First-principles data

Within r2SCAN+rVV10 on r2SCAN geometries, cleavage through a sheet of Rh on Cu sites in the (111) plane of Cu (Fm-3m) (4.52 Rh per nm² or 1 per 4 primitive cells of the plane, neutral cell, cut between atomic planes 2.06 Å apart) (remark: the same calculation in r2SCAN missed its lab check) is found to have a change in relaxed work of separation per Rh atom (bulk-to-surface segregation energy, negative if embrittling) of 0.20 eV and a relative change in relaxed W_sep vs. the pure crystal of 3.9 %.